Calculated properties

Q: What does HSE06@PBE give for monoclinic Mo<sub>4</sub>Se<sub>5</sub>S<sub>3</sub> [Cm] (+1% [010] uniaxial strain, lateral dimensions fixed)?
A: The calculated E<sub>g</sub> (direct) is 1.897 eV.

Q: What does r²SCAN+rVV10 give for orthorhombic GeSi<sub>2</sub>O<sub>6</sub> [C222]?
A: The calculated E<sub>g</sub> (direct) is 5.390 eV.